Calculated properties

r²SCAN run on non-crystalline In-Zn oxide of metal composition In:Zn = 2:1, In atom (bonded to 4 O; 3.34 Å from the defect) at an O vacancy (charge 0; the missing O was bonded to 3 In; nearest metals In at 1.4 Å, In at 2.1 Å, In at 2.4 Å, In at 3.3 Å and In at 3.3 Å) (remark: such values missed their lab check, which had only other elements; a learned potential made the glass) finished: ¹¹⁵In nuclear quadrupole coupling constant (C_Q) = -242 MHz, quadrupolar asymmetry = 0.71